According to HSE, Sn replacing Li (Sn_Li) in ferroelectric lithium metaniobate in R3c (remark: the host's gap is unsure) has a charge-state transition level (+3/+1) under the CBM of 0.95 eV.